Calculated properties

With SCAN, we obtain for alpha-tin (space group Fd3̄m, no. 227) a C33 of 63.6 GPa, a C44 of 28.8 GPa and a C66 of 28.8 GPa. As measured, it has a C44 of 36.2 GPa (gray tin).
Calculations on samarium aluminate (space group Pnma, no. 62) with revPBE yield a C33 of 346 GPa, a C44 of 128 GPa and a C66 of 139 GPa.